Calculated properties

orthorhombic YSc2InN4 (110) (Imma) (4.6 Å thick film) was studied in SevenNet-l3i5 (machine-learned potential), where its γ_surf equals 0.80 J/m^2.

Within r2SCAN+D3(BJ)-ATM+SOC, a neutral Ag vacancy (site 3 of 4) in Ag2In (P-6m2) (48-atom cell) (remark: doubtful) is found to have an average DOS within approximately ±0.4 eV of the Fermi level of 0.245 states/eV per atom.

Ga substituting for Sn in A15 Nb3Sn (Pm-3n) (1 in 8) was studied in hybrid DFT (HSE06), where its substitution energy E_sub equals 0.15 eV.

Within DFT (r2SCAN), a neutral vacancy on the C sublattice in hexagonal ordered Zr2CSi0.5Sn0.5 (P-6m2) (supercell of 32 atoms) is found to have an average outward relaxation of the first-neighbor shell around the defect of 0.067 angstrom and a greatest distance moved by any host atom of 0.073 angstrom.

Within LAK, Al substituting for Ge in rhombohedral ordered Sn0.25Ge0.75Te (R3m) (1/12 substitution) (remark: doubtful: it includes the strain energy of another functional's geometry) is found to have a substitution energy E_sub of 0.14 eV.

An isolated sheet of monoclinic InSeF (C2/m) (2-layer) was studied in DFT (LDA), where its energy of cleavage equals 0.21 J/m^2.

Within DFT (r2SCAN), a neutral vacancy on the Pt sublattice in tetragonal RuPtNiAl3 (P4mm) (24-atom cell, chemical potentials of the pure elements) is found to have an E_f of 2.07 eV.

orthorhombic Zr5FePt2 (100) (Pbam) (10.7 Å thick film) was studied in DFT (PBEsol), where its γ_surf equals 1.61 J/m^2.

Within DFT (PBEsol), Zr3ZnN (Cmcm) is found to have an average DOS within approximately ±0.4 eV of the Fermi level of 0.664 states/eV per atom.

Within r2SCAN+rVV10, a sheet of PbFAt (P4/nmm) (1 layer) is found to have an EA of 4.11 eV.

Ge substituting for Sn in Cu3Au-type Ni3Sn (1/8 substitution) was studied in DFT (PBEsol), where its substitution energy E_sub equals -0.27 eV.

Within DFT (PBEsol), double perovskite Sr2CuOsO6 (100) (8.0 Å thick film) (remark: doubtful: the cell isn't fully relaxed) is found to have a γ_surf of 0.86 J/m^2.

Within hybrid DFT (HSE06), the (110) surface of Au4Al3 (I4/mmm) (4.9 Å film) (remark: doubtful: it includes the strain energy of another functional's geometry) is found to have a γ_surf of 0.66 J/m^2.

Within DFT (PBEsol), tetragonal CaNi4Si2 (P42/mnm) is found to have a single-crystal elastic constant C33 of 237.4 GPa, a single-crystal elastic constant C44 of 95.29 GPa, a Voigt-Reuss-Hill Poisson ratio ν_VRH of 0.299, a longitudinal sound velocity vl (polycrystalline) of 6.431 km s⁻¹, a polycrystalline shear wave velocity of 3.442 km s⁻¹ and an elastic-constant Debye temperature TD of 486.4 K.

tetragonal Ni3Fe (P4/mmm) was studied in r2SCAN+rVV10, where its average DOS within approximately ±0.4 eV of the Fermi level equals 0.907 states/eV per atom, its electron spin polarization in an energy window around EF equals -69.02 % and its largest local magnetic moment (spin contribution) equals 2.970 μB. In the lab, Fe0.25Ni0.75 (Pm-3m) shows an ordered moment of 3.1 μB (single crystal, for Fe, 300 K, atomically ordered, neutron scattering).

Within DFT (r2SCAN), the (001) surface of CoSi (P21/c) (9.0 Å film) is found to have an average DOS within approximately ±0.2 eV of the Fermi level of 0.417 states/eV per atom.